{"formula": "alpha-quartz silicon dioxide", "case": "Mg dopant on a Si site next to a Ga dopant on a Si site (Mg_Si–Ga_Si), charge-state-specific ground-state geometry", "xc": "HSE06", "remark": "the supercell may bias an open shell's anisotropy; not checked against measurements", "formation energy relative to the unstrained crystal at -1.5% hydrostatic volume strain, defect charge 0 [meV]": 25, "formation energy relative to the unstrained crystal at +1.5% hydrostatic volume strain, defect charge 0 [meV]": -19, "formation energy at -2% (001) biaxial strain relative to the unstrained crystal, q = 0 [meV]": 97, "formation energy at +2% (001) biaxial strain relative to the unstrained crystal, q = 0 [meV]": -74, "change in defect formation energy at -1% strain under uniaxial stress along [100] for charge state 0, most favorable orientation [meV]": -2, "change in defect formation energy at +1% strain under uniaxial stress along [100] for charge state 0, most favorable orientation [meV]": -37}
{"formula": "surface-fluorinated monoclinic HfO2(001) bearing 7.6 bridging fluorine atoms per square nanometer", "case": "O atom (in C5HF6O2; bonded to C, and to Hf of the surface; one of 2 alike) of reacted hexafluoroacetylacetone (enol) (split into C5HF6O2 (on Hf) and H (on O)), at a coverage of 0.95/nm²", "xc": "HSE06 ΔSCF on r2SCAN+rVV10 geometries", "remark": "its lab check passed, but had no case like this; one of several forms of this termination; the surface is metastable, as it has a lower form; other products may be lower", "O 1s binding energy (referenced to the vacuum level of the adsorbate-free surface, calibrated to one measured line) [eV]": 537.84, "O 1s binding energy shift relative to the substrate peak [eV]": 1.36}